Within r2SCAN+rVV10, a single Cl2 molecule on free-standing graphene with a 6-atom ring vacancy (remark: r2SCAN+rVV10 missed its lab check on the few such cases measured; one such state, which may not be the lowest) is found to have an energy relative to the free gas, dissociated and chemisorbed of -5.20 eV.